Compound	Symmetry	Case	measured	Method	Result
AgCdInSe$_3$	Cm	temperature: 300	-	hybrid DFT (HSE06)	lattice contribution to the thermal conductivity at 300 K, maximum over all directions (Boltzmann transport, HSE06) 2.08 W/m-K; average lattice thermal conductivity without isotope scattering at 300 K from the Boltzmann transport equation using HSE06 1.95 W/m-K; relative contribution of four-phonon processes to the scattering of heat-carrying modes at 300 K, from the Boltzmann transport equation with HSE06 33.1 %; HSE06 BTE mean free path Λ$_{50}$ at 50% thermal conductivity accumulation at 300 K 89.4 nm; 300 K lattice thermal conductivity (LTC) along a from the Peierls–Boltzmann equation using HSE06 1.79 W/m-K; lattice thermal conductivity along the b axis at 300 K from the Boltzmann transport equation with HSE06 2.08 W/m-K
chalcopyrite CuInTe$_2$	-	temperature: 300	thermal conductivity = 4.9 W/(m K) (chalcopyrite, 300 K)	hybrid DFT (HSE06)	lattice contribution to the thermal conductivity at 300 K, maximum over all directions (Boltzmann transport, HSE06) 7.05 W/m-K; average lattice thermal conductivity without isotope scattering at 300 K from the Boltzmann transport equation using HSE06 6.97 W/m-K; relative contribution of four-phonon processes to the scattering of heat-carrying modes at 300 K, from the Boltzmann transport equation with HSE06 16.0 %; HSE06 BTE mean free path Λ$_{50}$ at 50% thermal conductivity accumulation at 300 K 131.1 nm; 300 K lattice thermal conductivity (LTC) along a from the Peierls–Boltzmann equation using HSE06 6.82 W/m-K; lattice thermal conductivity along the b axis at 300 K from the Boltzmann transport equation with HSE06 6.82 W/m-K
CuCdAlTe3	C2221	temperature: 300	-	hybrid DFT (HSE06)	lattice contribution to the thermal conductivity at 300 K, maximum over all directions (Boltzmann transport, HSE06) 4.66 W/m-K; average lattice thermal conductivity without isotope scattering at 300 K from the Boltzmann transport equation using HSE06 4.33 W/m-K; relative contribution of four-phonon processes to the scattering of heat-carrying modes at 300 K, from the Boltzmann transport equation with HSE06 15.3 %; HSE06 BTE mean free path Λ$_{50}$ at 50% thermal conductivity accumulation at 300 K 135.2 nm; 300 K lattice thermal conductivity (LTC) along a from the Peierls–Boltzmann equation using HSE06 3.86 W/m-K; lattice thermal conductivity along the b axis at 300 K from the Boltzmann transport equation with HSE06 4.32 W/m-K
YGaN$_2$	Pmc2$_1$	-	-	hybrid DFT (HSE06)	lattice contribution to the thermal conductivity at 300 K, maximum over all directions (Boltzmann transport, HSE06) 20.90 W/m-K; HSE06 isotope effect P = κ$_{pure}$/κ$_{nat}$ − 1 on the lattice thermal conductivity at 300 K 0.86 %